gaseous Zn(OSiH3), name: (siloxo)zinc by ωB97M-V//ωB97X-D3(BJ) → Zn 4s character of the vertically ionized orbital 69 %, O 2p character of the vertically ionized orbital 14 %, ionized-orbital character not attributable to occupied free-atom shells (vertical ionization) 11 %, √⟨r²⟩ of the orbital emptied upon vertical ionization 1.8 Å
gaseous Zn(nPr), name: propylzinc by ωB97M-V//ωB97X-D3(BJ) → Zn 4s character of the vertically ionized orbital 48 %, C 2p character of the vertically ionized orbital 30 %, C 2s character of the vertically ionized orbital 5 %, ionized-orbital character not attributable to occupied free-atom shells (vertical ionization) 13 %, √⟨r²⟩ of the orbital emptied upon vertical ionization 2.0 Å